DFT results

the gas-phase dissociative electron attachment e⁻ + BHFCl → BHCl + F⁻ by CCSD(T)//ωB97X-D3(BJ) (remark: not checked against measurements) → 0 K thermochemical limit for the reaction 3.86 eV
Cl⁺ fragment ion production via e⁻ + WHCl2 → WHCl + Cl⁺ + 2e⁻ in the gas phase by PBE0-D3(BJ)//ωB97X-D3(BJ) (remark: not checked against measurements) → 0 K thermochemical limit for the reaction 17.46 eV
electron ionization of gaseous FeI(CO)2 with neutral loss of FeI(CO) to leave CO⁺ and 2 free electrons by r²SCAN-D4//ωB97X-D3(BJ) (remark: not checked against measurements) → 0 K thermochemical limit for the reaction 14.91 eV
dissociative electron attachment to gas-phase SiCl2(NCO) yielding Cl⁻ and SiCl(NCO) by CCSD(T)//ωB97X-D3(BJ) (remark: not checked against measurements) → 0 K thermochemical limit for the reaction -0.70 eV
gas-phase ion-pair formation e⁻ + GaMe(NEt2) → Ga(NEt2)⁺ + CH3⁻ + e⁻ by PBE0-D3(BJ)//ωB97X-D3(BJ) (remark: not checked against measurements) → 0 K thermochemical limit for the reaction 8.29 eV
gas-phase dissociative ionization e⁻ + SiH2(NEt2)2 → SiH2(NEt2) + NEt2⁺ (rearranged) + 2 e⁻ by PBE0-D3(BJ)//ωB97X-D3(BJ) (remark: not checked against measurements) → 0 K thermochemical limit for the reaction 8.89 eV
dissociative electron ionisation of isolated Al(SiH3) (products: Al⁺, SiH3, 2 e⁻) by CCSD(T)//ωB97X-D3(BJ) (remark: not checked against measurements) → 0 K thermochemical limit for the reaction 8.39 eV
the gas-phase dissociative electron attachment e⁻ + CuF(dmap) → Cu(dmap)⁻ + F, dmap: 1-dimethylamino-2-propoxo by PBE0-D3(BJ)//ωB97X-D3(BJ) (remark: not checked against measurements) → 0 K thermochemical limit for the reaction 4.05 eV